Crystal; Symmetry; System; Theory; Ionization potential (IP) [eV]
Bi₂OS₂; P4/nmm; two-dimensional (2D) nanosheet, 2-layer; optB86b-vdW; 5.2